Simulation summary

With DD-PBE0 on HSE06 geometries, we obtain for the hafnium–vacancy complex (HfAl–VAl) in alpha-alumina [R3̄c] (charge -1, spin 1/2, about C1 symmetry, nucleus: Al with 6 O at 1.85 to 1.94 Å, 1.89 Å from the atom with the most spin) a quadrupole coupling eQVzz/h of ²⁷Al of -3.79 MHz and a net spin on the atom (in its Voronoi cell) of -0.005 electrons.